Simulation summary

PBEsol gives the ZrCo2Si2(100) surface (I4/mmm, No. 139) (7.4 Å thin film) a mean distance to the nearest neighbour of 2.327 Å, a distance between the film's outermost nuclei of 5.864 Å and a shortest distance between two atoms of 2.194 Å. PBE predicts that the (101) surface of L10 AuAg (P4/mmm) (9.6 Å film) has a mean distance to the nearest neighbour of 2.915 Å, a distance between the film's outermost nuclei of 7.232 Å and a shortest distance between two atoms of 2.912 Å. PBEsol predicts that the ordered SnS0.5Se0.5(11-20) surface (R-3m, No. 166) (4.1 Å thin film) has a mean distance to the nearest neighbour of 2.650 Å, a distance between the film's outermost nuclei of 2.084 Å and a shortest distance between two atoms of 2.617 Å. PBEsol predicts that the IrRu(100) surface (C2/m, No. 12) (13.2 Å thin film) has a mean distance to the nearest neighbour of 2.634 Å, a distance between the film's outermost nuclei of 10.85 Å and a shortest distance between two atoms of 2.606 Å. PBEsol gives the gold monoselenide(010) surface (C2/m, No. 12) (7.5 Å thin film) a mean distance to the nearest neighbour of 2.477 Å, a distance between the film's outermost nuclei of 5.397 Å and a shortest distance between two atoms of 2.419 Å. PBE predicts that the Co3Ge2(11-20) surface (P-6m2, No. 187) (7.9 Å thin film) has a mean distance to the nearest neighbour of 2.359 Å, a distance between the film's outermost nuclei of 6.200 Å and a shortest distance between two atoms of 2.243 Å. r²SCAN gives the (010) surface of YGaAl2N4 (C2/m) (7.7 Å film) a mean distance to the nearest neighbour of 2.002 Å, a distance between the film's outermost nuclei of 6.538 Å and a shortest distance between two atoms of 1.896 Å. LDA gives the NiPdGe2(010) surface (Pmc21, No. 26) (5.9 Å thin film) a mean distance to the nearest neighbour of 2.384 Å, a distance between the film's outermost nuclei of 4.657 Å and a shortest distance between two atoms of 2.370 Å. PBE predicts that the hexagonal cadmium(II) telluride(10-10) surface (8.1 Å thin film) has a mean distance to the nearest neighbour of 2.783 Å, a distance between the film's outermost nuclei of 5.943 Å and a shortest distance between two atoms of 2.737 Å. PBEsol gives the CoRh(001) surface (C2/m, No. 12) (7.9 Å thin film) a mean distance to the nearest neighbour of 2.488 Å, a distance between the film's outermost nuclei of 6.229 Å and a shortest distance between two atoms of 2.449 Å. r²SCAN gives the anticotunnite dicesium selenide(001) surface (10.7 Å thin film) a mean distance to the nearest neighbour of 3.508 Å, a distance between the film's outermost nuclei of 9.168 Å and a shortest distance between two atoms of 3.468 Å. PBE predicts that the (10-10) surface of wurtzite InP (P63mc) (3.6 Å film) has a mean distance to the nearest neighbour of 2.513 Å, a distance between the film's outermost nuclei of 1.845 Å and a shortest distance between two atoms of 2.513 Å.